DFT-PBE run on SnGe11 (space group P3m1) finished: lattice constant a = 4.148 Å, lattice constant c = 20.14 Å